Computed values

With r2SCAN+rVV10//rev-vdW-DF2, we obtain for Si2H6 on the Ru/Si-terminated CsCl-type RuSi(110) surface (remark: the same calculation in rev-vdW-DF2 missed its lab check; an adsorbate has partly split) an E_ads (negative if bound) of -3.14 eV and a formation energy referenced to gas-phase SiH4 and H2 of -3.02 eV.
With r2SCAN+rVV10//rev-vdW-DF2, we obtain for SiH4 on Cl/Rh(111) at an Cl precoverage of 6.0 atoms/nm² (1.01 nm² of surface per periodic cell) (remark: the same calculation in rev-vdW-DF2 missed its lab check on clean surfaces; a pose with a barely broken bond is lower; an adsorbed state may be short-lived; it may split as it lands; the slab's lower magnetic state isn't used) an E_ads (negative if bound) of -1.68 eV.